compound; symmetry; functional; remark; energy relative to the ordered P4322 structure [meV per atom]
ordered Si0.5Ge0.5; Pmma; r²SCAN0; doubtful: it includes the strain energy of another functional's geometry; -0.034